DFT results

Q: What does r2SCAN meta-GGA give for PtNi2Al in I-4m2 (remark: without LO-TO splitting)?
A: The highest zone-center phonon frequency is 316 cm⁻¹.

Task: estimate the DFT (PBEsol) result for Mg4Se3O in P-43m (fixed Mg4Te3O cell) (remark: without LO-TO splitting).
Answer: highest zone-center phonon frequency 297 cm⁻¹